First-principles data

Q: What does SevenNet-0 (machine-learned potential) give for SnSi$_{2}$P$_{3}$ [P1] (remark: doubtful: it includes the strain energy of another functional's geometry)?
A: The mixing energy relative to SnP and SiP in the R3m structure is 35.77 meV atom⁻¹.